{"formula": "BeGeAs2", "sg": "I-42d", "xc": "HSE", "calculated VBM–CBM gap [eV]": 1.30}
{"formula": "junction between Si and Ge, pseudomorphic on Si0.9375Sn0.0625(001)", "xc": "HSE06 + SOC", "ΔE_c (second layer relative to the first layer) [eV]": 0.588, "ΔE_v (first layer relative to the second layer) [eV]": -0.890, "calculated E_g(first layer) [eV]": 0.918, "calculated E_g(second layer) [eV]": 0.616, "experiment": "the interface of Ge with Si (amorphous): conduction band offset = 0.5 eV (Si's edge is the higher, film, a-Si/a-Ge, from optical gaps and measured zero valence offset); the interface of Si with Ge: valence band offset = 0.2 eV (Ge's edge is the higher, (111) face, thin Ge overlayer on (111) Si, varies with sample preparation, probably not pseudomorphic, photoemission spectroscopy)"}